Simulation summary

rhombohedral CuLuO2 [R-3m]
functional: DD-r2SCANH with spin-orbit coupling
calculated bandgap: 4.5 eV

rhombohedral BaSiB2O6 [R-3c]
functional: HSE06
calculated bandgap: 6.7 eV

hexagonal NiTi5Sb3 [P63/mcm]
functional: r2SCAN
calculated bandgap: 0.0 eV

tetragonal GaNi2MnH [P4/mmm]
functional: r2SCAN
calculated bandgap: 0.0 eV

ScBC [P63/mmc]
functional: PBE
calculated bandgap: 0.0 eV

trirutile WV2O6
functional: PBE
calculated bandgap: 0.0 eV

KLuP2S6 [P312]
functional: HSE06
calculated bandgap: 4.0 eV

Lu2O2(SeO4) [C2/c]
functional: HSE06
calculated bandgap: 5.2 eV

KNdGeS4 [P21]
functional: HSEsol
remark: 4f levels left out
calculated bandgap: 3.3 eV

trigonal Sn2AuCs3O3 [P-3m1]
functional: HSE06
calculated bandgap: 1.8 eV

Rb2AgP3S9 [P1]
functional: HSEsol
calculated bandgap: 3.5 eV

LuHf2TaO8 [Cmc21]
functional: r2SCAN
calculated bandgap: 4.3 eV

Na2CdS2 [Ibam]
functional: HSE06
calculated bandgap: 2.7 eV

Rb2LaNb2O7Cl [P4/mmm]
functional: HSE06
calculated bandgap: 2.9 eV

tetragonal Zn2CuCsTe3 [P42/mmc]
functional: HSE06
calculated bandgap: 1.2 eV

elpasolite Cs2NaLuCl6 [Fm-3m]
functional: G0W0 with spin-orbit coupling
calculated bandgap: 8.6 eV